[HSE06 ΔSCF on r²SCAN+rVV10 geometries] (111)-oriented bixbyite In2O3 with a bare surface, S atom (bonded to H and C, and to In of the surface; donating an H bond to O) of intact adsorbed EtSH, coverage 0.56 per nm² (remark: its lab check passed, but had no case like this; at best metastable, as a reacted form is lower): core-level S 2p3/2 binding energy (from the vacuum level of the adsorbate-free surface, calibrated to one measured line) = 169.01 eV
[r²SCAN ΔSCF on r²SCAN+rVV10 geometries] clean m-HfO2(-111), S atom (bonded to H and C, and to Hf of the surface; donating an H bond to O) of intact adsorbed MeSH, coverage 0.76 per nm² (remark: its lab check passed, but had no case like this; at best metastable, as a reacted form is lower): core-level S 2p3/2 binding energy (from the vacuum level of the adsorbate-free surface, calibrated to one measured line) = 168.66 eV